Crystal  Symmetry  System  Theory  Remark  Result  experiment
FePRe  -  film, in (010) orientation,, roughly 8 Å in thickness, outermost Fe sites occupied by Cr  r2SCAN  -  density of states within about 0.2 eV of the Fermi energy 0.644 states/eV per atom; degree of spin polarisation around EF 10.80 %; highest spin moment of any atom 3.213 Bohr magnetons  -
AlCo3  I4/mmm  -  EAM (force field)  -  mean atomic volume 12.0 Å^3/atom  -
AgSr5Zn4(1 0 1) surface  P4/mmm  11.2 Å thick  optPBE-vdW  -  density of states within about 0.2 eV of the Fermi energy 0.735 states/eV per atom  -
PbSnSSe  P2/m  neutral Se vacancy, 32-atom cell, from the pure elements  PET-MAD-S 1.6 (machine-learned potential)  -  energy of formation 1.98 eV  -
KCO2H(1 0 0) surface  Cmcm  11.7 Å thick  r2SCAN  -  surface formation energy 0.32 J/m2  -
kesterite-type Cu2S4SnZn  -  -  r2SCAN  -  lattice parameter a 5.415 Å; c 10.81 Å  a = 5.427, c = 10.854 Å (kesterite)
GaNb2Pd4Tl  Pmmm  -  optB88-vdW  -  density of states within about 0.4 eV of the Fermi energy 0.676 states/eV per atom  -
Ga2RhSc4Zn  R-3m  neutral antisite Zn on the Ga sublattice, 32 atoms per supercell  HSE03  -  density of states within about 0.4 eV of the Fermi energy 0.421 states/eV per atom  -
As7Ga8N  R3  neutral antisite N on the As sublattice (site 2 of 3), 32-atom supercell, elemental reference states  PBEsol  -  energy of formation -0.06 eV  -
K2Na3LiNi2O4  C222  -  PBEsol  -  isotropic Poisson ratio (VRH) 0.375; longitudinal wave velocity of the polycrystalline aggregate 4.486 km/s; speed of sound (shear waves, polycrystal) 2.007 km/s; θD from the mean sound velocity 271.9 K  -
In2Se(0 0 1) surface  Cmcm  15.0 Å thick  SOGGA  -  density of states within about 0.2 eV of the Fermi energy 0.218 states/eV per atom  -
Br4I2PbTh  Cc  -  MS1  doubtful  electron effective mass 1.28 m₀  -